Calculations on a near-interface N dangling bond back-bonded to two Si for Si₃N₄ on Si(001) (in the amorphous Si₃N₄, 3.1 Å away from interface 1) with HISS (remark: one site in one model; shallow levels aren't counted) yield a stable charge q for EV ≤ EF ≤ EC of Si of -1 e.